NiCu5Al6 (space group Cmmm), (010) surface, 12.3 Å film
functional: GGA-PBEsol
surface formation energy: 1.01 J m-2

V3Ru (space group No. 63), (001)-oriented surface, d_slab = 10.4 Å
functional: LDA (VWN)
remark: doubtful: it includes the strain energy of another functional's geometry
surface formation energy: 3.26 J m-2